A surface Mo atom (bonded to 10 Mo, and to N of the adsorbate; 0.1 Å above the adsorbate-free surface's top heavy atom) beside intact adsorbed pyridine on pristine Mo(110) (coverage 0.89 per nm²) was studied in PBEsol ΔSCF on r²SCAN+rVV10 geometries (remark: its lab check passed, but had no case like this), where its core-level Mo 3d5/2 binding energy (from the Fermi level, calibrated to one measured line) equals 227.94 eV and its core-level Mo 3d5/2 binding-energy shift (relative to the substrate's own line) equals 0.04 eV.